Calculated properties

| formula | system | method | remark | island binding energy per atom with respect to well-separated adatoms (> 0 if bound) [eV] | reaction energy for cluster(N) → cluster(N−1) + isolated adatom, all adsorbed [eV] | excess energy per atom relative to the bulk metal [eV] | E_bind per atom, free-atom reference (positive = stable) [eV] | energy cost of dividing into two surface-bound clusters with 2 and 2 atoms [eV] |
|---|---|---|---|---|---|---|---|---|
| a 4-atom Mg cluster on bare CoSi2(111), ending in a Si-Co-Si trilayer | lowest form found, unreacted with the surface | r²SCAN+rVV10 | this method missed its lab check | -0.40 | -0.75 | -0.99 | 2.81 | -0.91 |